First-principles data

Al(CH3O)Cl adsorbed on Al-terminated D023-ZrAl3(110)
functional: rev-vdW-DF2
net adsorbate charge (Bader partitioning of the electron density): -0.65 e
adsorbate-induced work function change, one adsorbate per 1.47 nm²: 0.04 eV
maximum harmonic vibrational wavenumber of the adsorbate: 3037 1/cm

atomic O adsorbed on Si-terminated tetragonal WSi2(112) precovered with 12.9 O per nm², periodic surface cell of 1.24 square nanometres
functional: rev-vdW-DF2
remark: the surface itself rearranges; the layer rearranges into a higher form than its reference, and a lower one may exist; may include a further rebuilding of the surface
net adsorbate charge (Bader partitioning of the electron density): -1.62 e
adsorbate-induced work function change: 0.08 eV
maximum harmonic vibrational wavenumber of the adsorbate: 801 1/cm

InMe3 adsorbed on AlN(10-10), with one NH2 on each top Al and one H on each top N, coverage 1.08 per nm², intact
functional: r2SCAN+rVV10
Bader net charge on the adsorbed molecule or its fragments: -0.09 e
change in vacuum level on adsorption: 0.87 eV

CH3CCHC on the Al/Cu-terminated (101) facet of the θ phase of CuAl2
functional: rev-vdW-DF2
net adsorbate charge (Bader partitioning of the electron density): -2.64 e
adsorbate-induced work function change, one adsorbate per 1.41 nm²: -0.21 eV
maximum harmonic vibrational wavenumber of the adsorbate: 2981 1/cm

Ta(CH3)2 on Al3Ta(110) with Al termination and an Ta precoverage of 17.9 per nm², periodic surface cell of 1.4 square nanometres
functional: rev-vdW-DF2
remark: the surface itself rearranges; the layer rearranges into a lower form than its reference; an adsorbed state may be short-lived
net adsorbate charge (Bader partitioning of the electron density): -0.49 e
adsorbate-induced work function change: -0.18 eV
maximum harmonic vibrational wavenumber of the adsorbate: 2969 1/cm

Si2H6 on β-Ga2O3(010) with a fluorinated surface of 2.9 terminal and 8.7 bridging F per nm², adsorbed as the whole molecule, 0.73 per square nanometre
functional: r2SCAN+rVV10
remark: the surface is metastable, as it has a lower form; at best metastable, as a reacted form is lower in r2SCAN+rVV10; some Bader basins are ill defined
Bader net charge on the adsorbed molecule or its fragments: 0.19 e

Zr(NEtMe)4 adsorbed on bare wurtzite ZnO(10-10), coverage 0.54 per nm², intact
functional: r2SCAN+rVV10
Bader net charge on the adsorbed molecule or its fragments: 0.22 e
change in vacuum level on adsorption: -0.87 eV

CHOH adsorbed on a Ru(0001) slab already carrying 1.3 chd per nm², 1.59 nm² cell, chd: 1,3-cyclohexadiene
functional: rev-vdW-DF2
remark: an adsorbed state may be short-lived; the search may have missed a lower arrangement of the layer
net adsorbate charge (Bader partitioning of the electron density): -0.46 e
adsorbate-induced work function change: -0.14 eV
maximum harmonic vibrational wavenumber of the adsorbate: 3491 1/cm

NF3 adsorbed on H-terminated Si(110), with one H on each top Si atom, adsorbed as the whole molecule, 0.80 per square nanometre
functional: r2SCAN+rVV10
remark: at best metastable, as a reacted form is lower in r2SCAN+rVV10
Bader net charge on the adsorbed molecule or its fragments: -0.02 e
change in vacuum level on adsorption: 0.05 eV

Ru(OH)/RuAl(110) with mixed Al/Ru termination
functional: rev-vdW-DF2
net adsorbate charge (Bader partitioning of the electron density): -0.66 e
adsorbate-induced work function change, one adsorbate per 1.01 nm²: 0.14 eV
maximum harmonic vibrational wavenumber of the adsorbate: 3675 1/cm

NH2/α-quartz SiO2(0001) (9.7 F nm⁻²), adsorbed as the whole molecule, 0.70 per square nanometre
functional: r2SCAN+rVV10
Bader net charge on the adsorbed molecule or its fragments: 0.01 e
change in vacuum level on adsorption: -0.70 eV
size of the Hirshfeld-partitioned spin moment on the adsorbed species: 0.90 μ_B

Pt(CH2)(CH3)(cod) adsorbed on Pt(111), cod: 1,5-cyclooctadiene
functional: rev-vdW-DF2
remark: an adsorbate's ring lies on the surface, and has nearly left its metal
net adsorbate charge (Bader partitioning of the electron density): 0.29 e
adsorbate-induced work function change, one adsorbate per 1.69 nm²: -1.19 eV
maximum harmonic vibrational wavenumber of the adsorbate: 3058 1/cm

adsorbed CH2CHCH on IrAl(110) (mixed Al/Ir termination, AlCl precoverage 5.9 nm⁻²), periodic surface cell of 1.02 square nanometres
functional: rev-vdW-DF2
remark: the layer rearranges into a higher form than its reference, and a lower one may exist
net adsorbate charge (Bader partitioning of the electron density): -0.14 e
adsorbate-induced work function change: -1.03 eV
maximum harmonic vibrational wavenumber of the adsorbate: 3130 1/cm

SiHCl3 adsorbed on Ni/Si-terminated NiSi(111) precovered with 0.6 iPr-dad per nm², 1.54 nm² cell, iPr-dad: 1,4-diisopropyl-1,4-diazabutadiene
functional: rev-vdW-DF2
net adsorbate charge (Bader partitioning of the electron density): -0.08 e
adsorbate-induced work function change: 0.25 eV
maximum harmonic vibrational wavenumber of the adsorbate: 2195 1/cm

SiH2I2 adsorbed on silicon-terminated Mo3Si(110) after deposition of 8.9 at./nm² of silicon, periodic surface cell of 1.35 square nanometres
functional: rev-vdW-DF2
net adsorbate charge (Bader partitioning of the electron density): -0.02 e
adsorbate-induced work function change: -0.14 eV
maximum harmonic vibrational wavenumber of the adsorbate: 2186 1/cm

CH3 adsorbed on Si-terminated tetragonal MoSi2(112) precovered with 3.6 (Cp) per nm², periodic surface cell of 1.65 square nanometres
functional: rev-vdW-DF2
remark: the search may have missed a lower arrangement of the layer
net adsorbate charge (Bader partitioning of the electron density): -0.64 e
adsorbate-induced work function change: 0.01 eV
maximum harmonic vibrational wavenumber of the adsorbate: 3062 1/cm

SiHI2 adsorbed on Si-terminated IrSi(011) (axes b < a < c) carrying 8.3 preadsorbed I per nm², periodic surface cell of 1.57 square nanometres
functional: rev-vdW-DF2
remark: the layer rearranges into a higher form than its reference, and a lower one may exist; an adsorbed state may be short-lived
net adsorbate charge (Bader partitioning of the electron density): -0.18 e
adsorbate-induced work function change: 0.09 eV
maximum harmonic vibrational wavenumber of the adsorbate: 2123 1/cm

MoF6 adsorption on OH- and H-covered Ge(100)-2×1, one OH and one H per dimer, all OH on the same side of the row, adsorbed as the whole molecule, 0.78 per square nanometre
functional: r2SCAN+rVV10
remark: the gap nearly closes, so it's sensitive to the cell and method
Bader net charge on the adsorbed molecule or its fragments: -0.37 e
change in vacuum level on adsorption: 0.77 eV

cyclo[CCCHCHCH](ads) on Ni2Al3(10-11), Al-terminated
functional: rev-vdW-DF2
net adsorbate charge (Bader partitioning of the electron density): -2.36 e
adsorbate-induced work function change, one adsorbate per 1.21 nm²: -0.05 eV
maximum harmonic vibrational wavenumber of the adsorbate: 3118 1/cm

GaMe3 adsorbed on chlorinated α-Al2O3(0001), with 5.1 terminal Cl and 5.1 bridging OH per nm², coverage 0.73 per nm², intact
functional: r2SCAN+rVV10
Bader net charge on the adsorbed molecule or its fragments: 0.03 e
change in vacuum level on adsorption: -0.35 eV

CH2 adsorbed on Si-terminated MnP-type RhSi(011) (axes b < a < c) precovered with 8.8 CH3 per nm², periodic surface cell of 1.58 square nanometres
functional: rev-vdW-DF2
remark: the layer has a lower arrangement that the search missed; the search may have missed a lower arrangement of the layer
net adsorbate charge (Bader partitioning of the electron density): -0.26 e
adsorbate-induced work function change: -0.06 eV
maximum harmonic vibrational wavenumber of the adsorbate: 3082 1/cm

IrF6* on CO-precovered Ir(111), 5.8 CO nm⁻², periodic surface cell of 1.03 square nanometres
functional: rev-vdW-DF2
net adsorbate charge (Bader partitioning of the electron density): -1.44 e
adsorbate-induced work function change: 0.95 eV
maximum harmonic vibrational wavenumber of the adsorbate: 617 1/cm

NiCl adsorbed on Ni-terminated δ-Ni2Si(100) (axes b < a < c) precovered with 11.5 H per nm², 1.05 nm² cell
functional: rev-vdW-DF2
net adsorbate charge (Bader partitioning of the electron density): -0.34 e
adsorbate-induced work function change: 0.01 eV
maximum harmonic vibrational wavenumber of the adsorbate: 241 1/cm

H2O adsorbed on the Mo(321) surface with 1.8 preadsorbed acetylacetonate ligands per nm², 1.67 nm² cell, acac: acetylacetonate
functional: rev-vdW-DF2
remark: the layer has a lower arrangement that the search missed
net adsorbate charge (Bader partitioning of the electron density): 0.02 e
adsorbate-induced work function change: 0.19 eV
maximum harmonic vibrational wavenumber of the adsorbate: 3648 1/cm

SiMe4 adsorbed on GaN(0001), with NH2 on three in four of the top Ga atoms and NH3 on the rest, coverage 0.95 per nm², intact
functional: r2SCAN+rVV10
remark: the slab has an unscreened polarization field
Bader net charge on the adsorbed molecule or its fragments: -0.02 e
change in vacuum level on adsorption: 0.03 eV

octafluorocyclobutane adsorbed on bare Ni(111), adsorbed as the whole molecule, 1.20 per square nanometre
functional: r2SCAN+rVV10
Bader net charge on the adsorbed molecule or its fragments: -0.09 e
work function shift upon adsorption: -0.25 eV
size of the Hirshfeld-partitioned spin moment on the adsorbed species: 0.00 μ_B

CH2C(O)CHC(O)O adsorbed on the Rh(100) surface
functional: rev-vdW-DF2
net adsorbate charge (Bader partitioning of the electron density): -1.16 e
adsorbate-induced work function change, one adsorbate per 1.16 nm²: -0.23 eV
maximum harmonic vibrational wavenumber of the adsorbate: 3087 1/cm

CH3CH(CH3)NCHCNCH(CH3)CH3/CoSi2(110) with mixed Co/Si termination
functional: rev-vdW-DF2
net adsorbate charge (Bader partitioning of the electron density): -1.80 e
adsorbate-induced work function change, one adsorbate per 1.62 nm²: -0.95 eV
maximum harmonic vibrational wavenumber of the adsorbate: 3116 1/cm

SiMe4 adsorbed on bare TiN(111), ending in Ti, adsorbed as the whole molecule, 1.08 per square nanometre
functional: r2SCAN+rVV10
remark: the slab's magnetism is unchecked; the slab's magnetism is probably much exaggerated; at best metastable, as a reacted form is lower in r2SCAN+rVV10
Bader net charge on the adsorbed molecule or its fragments: -0.67 e
work function shift upon adsorption: -0.79 eV
size of the Hirshfeld-partitioned spin moment on the adsorbed species: 0.11 μ_B